Calculated properties

Q: What does PBEsol give for a lead substitutional on lithium (6-fold site) in Li<sub>2</sub>MgCoF<sub>6</sub> (space group R3, No. 146) (site fraction 1/8)?
A: The substitution energy is 3.93 eV.

Task: estimate the HSE06 result for Nb<sub>4</sub>Sn<sub>3</sub> (101) (space group I4/mmm, No. 139) (10.6 Å thick film).
Answer: work function 3.63 eV

Q: What does TM give for an antimony substitutional on zirconium in ZrSiO<sub>4</sub> (space group I4<sub>1</sub>/amd, No. 141) (site fraction 1/8)?
A: The net spin moment of the cell is 0.998 μB and the largest spin moment on one atom is 0.325 μB.

Task: estimate the MS-B86bl result for Au<sub>3</sub>CuIn (space group Pmmn, No. 59) (remark: doubtful: it includes the strain energy of another functional's geometry).
Answer: formation energy -0.09 eV/atom

Q: What does HSE06+D3(BJ) give for As substituting for S (site 5 of 5) in Sn4S5SeTe2 (space group Pm) (1 in 10)?
A: The substitution energy is 1.13 eV.

Q: What does HSE06 give for a neutral oxygen interstitial in In<sub>4</sub>GaPAs<sub>4</sub> (space group Cm, No. 8) (30-atom simulation cell)?
A: The calculated widest gap near the Fermi level is 0.762 eV and the calculated gap between filled and empty levels is 0.762 eV.

Task: estimate the TM result for CrCo<sub>3</sub> (0001) (space group P6<sub>3</sub>/mmc, No. 194) (7.8 Å thick film) (remark: doubtful).
Answer: work function 5.06 eV

Q: What does r2SCAN give for the (001) surface of Ag2ZnF5 (space group Cmcm) (5.3 Å film)?
A: The surface energy is 0.35 J/m2.

Q: What does vdW-DF-C09 give for Zr<sub>4</sub>C<sub>2</sub>N (space group Cmmm, No. 65) (remark: doubtful: it includes the strain energy of another functional's geometry)?
A: The energy of mixing from Zr4N3 and Zr4C3 in the Cmmm structure is -10.92 meV/atom.

Q: What does PBEsol give for ordered ZrSb<sub>0.5</sub>P<sub>0.5</sub> (space group P6<sub>3</sub>/mmc, No. 194)?
A: The formation energy is -1.23 eV/atom.

Q: What does GW (G₀W₀@HSE06) give for neutral interstitial silicon in ordered Sn<sub>0.5</sub>Ge<sub>0.0625</sub>Si<sub>0.4375</sub> (space group P-4, No. 81) (32-atom simulation cell) (remark: doubtful)?
A: The calculated widest gap near the Fermi level is 0.266 eV and the calculated gap between filled and empty levels is 0.266 eV.

Task: estimate the r2SCAN+rVV10 result for a nanosheet of Mg<sub>2</sub>SeI<sub>2</sub>.
Answer: ionization potential 6.47 eV